Calculations on MeSH adsorbed on Ru(0001), with a full layer of H in fcc hollows (molecular adsorption, coverage 0.99 nm⁻²) with RPBE (remark: not checked against measurements) yield an electronic adsorption energy ΔE_ads, exothermic negative of -0.02 eV.